Simulation summary

1. Pb$_4$Zn$_3$Se$_7$ in No. 160, external pressure of 1 GPa: PBEsol electronic DOS in a window of about ±0.4 eV centered on the Fermi energy 0.099 states/eV per atom
2. TiV$_3$Si$_2$C$_6$ in No. 156, in the TiMo$_3$Si$_2$C$_6$ lattice: BEEF-vdW (remark: doubtful: the average over energy may be far from the value at the Fermi level itself, and can even change the other way) electronic DOS in a window of about ±0.4 eV centered on the Fermi energy 0.501 states/eV per atom
3. PuGe$_3$ in No. 123: LDA electronic DOS in a window of about ±0.4 eV centered on the Fermi energy 1.243 states/eV per atom, highest spin moment of any atom 4.672 Bohr magnetons
4. Ti$_5$Al$_{11}$ in No. 99, ε_[110] = +3.6%, uniaxial: BEEF-vdW electronic DOS in a window of about ±0.4 eV centered on the Fermi energy 0.502 states/eV per atom, strain energy 11.62 meV/atom, uniaxial stress (tension positive) 6.454 GPa
5. Au$_2$ZnGa$_3$ in No. 224: HSE06 (remark: doubtful) electronic DOS in a window of about ±0.4 eV centered on the Fermi energy 0.303 states/eV per atom
6. ScPd2Sb in Fm-3m: r2SCAN+SOC electronic DOS in a window of about ±0.4 eV centered on the Fermi energy 0.317 states/eV per atom
7. CoNi$_3$Si$_8$ in No. 65: LDA electronic DOS in a window of about ±0.4 eV centered on the Fermi energy 0.202 states/eV per atom
8. Sc$_3$BiN$_2$ in No. 194, in the Sc$_3$InN$_2$ lattice: r²SCAN electronic DOS in a window of about ±0.4 eV centered on the Fermi energy 0.376 states/eV per atom